Computed values

amorphous SiO2 with 4.1 OH per nm², carrying the product of O-H* + MoO2Br2 → O-MoO2Br* + HBr, H2 adsorbed, 1.45 nm² cell by optB88-vdW//r2SCAN+rVV10 (remark: not checked against measurements; one patch of a glass that a learned potential made; the slab has a lower form) → adsorption energy for molecular (undissociated) adsorption, negative if favorable -0.17 eV
a-Si₃N₄ with 4.3 NH₂/nm² and 4.3 NH/nm², tetrakis(dimethylamido)hafnium adsorbed on a full inhibitor layer of methanesulfonic acid (bound by MeSO3H + NH2* → CH3SO3* + NH3; 3.4 per nm²), less one molecule per cell,, 1.16 nm² of surface per supercell by r2SCAN+rVV10 (remark: not checked against measurements; one patch of a glass that a learned potential made; the slab has a lower form) → adsorption energy for molecular (undissociated) adsorption, negative if favorable -1.01 eV
pristine W(110), Mo(CO)6 adsorbed on a full inhibitor layer of trimethylamine (bound by NMe3 → C3H8N* + ½ H2; 3.4 per nm²), 1.48 nm² of surface per supercell by optB88-vdW//r2SCAN+rVV10 (remark: not checked against measurements) → adsorption energy for molecular (undissociated) adsorption, negative if favorable -0.58 eV
pristine Ru(0001), benzotriazole adsorbed, 1.01 nm² of surface per supercell by optB88-vdW//r2SCAN+rVV10 (remark: not checked against measurements) → adsorption energy for molecular (undissociated) adsorption, negative if favorable -2.46 eV
native oxide of tungsten, modeled as amorphous WO₃ with 4.1 OH per nm², tetrakis(dimethylamido)hafnium adsorbed, 1.46 nm² of surface per supercell by optB88-vdW//r2SCAN+rVV10 (remark: not checked against measurements; one patch of a glass that a learned potential made) → adsorption energy for molecular (undissociated) adsorption, negative if favorable -2.04 eV
O-Ru(EtCp)* on amorphous Al₂O₃ (7.2 OH nm⁻²) formed from Ru(EtCp)2 and O-H* by EtCpH elimination, H2 adsorbed, 1.11 nm² of surface per supercell by rev-vdW-DF2//r2SCAN+rVV10 (remark: not checked against measurements; one patch of a glass that a learned potential made; the adsorbed molecule has a nearly broken bond; the slab has a lower form) → adsorption energy for molecular (undissociated) adsorption, negative if favorable -0.15 eV
pristine Cu(111), (cyclopentadienyl)tris(dimethylamido)hafnium adsorbed on a full inhibitor layer of 2,2,6,6-tetramethyl-3,5-heptanedione (enol) (bound by Hthd → C11H19O2* + ½ H2; 1.3 per nm²), 1.48 nm² of surface per supercell by optB88-vdW//r2SCAN+rVV10 (remark: not checked against measurements; the inhibitors move aside, over an unknown barrier) → adsorption energy for molecular (undissociated) adsorption, negative if favorable -1.24 eV
pristine Mo(110), MoO2Cl2 adsorbed on a full inhibitor layer of (diethylamino)trimethylsilane (bound by SiMe3(NEt2) → C4H10N* + SiC3H9*; 1.3 per nm²), less one molecule per cell,, 1.54 nm² of surface per supercell by r2SCAN+rVV10 (remark: not checked against measurements) → adsorption energy for molecular (undissociated) adsorption, negative if favorable -4.85 eV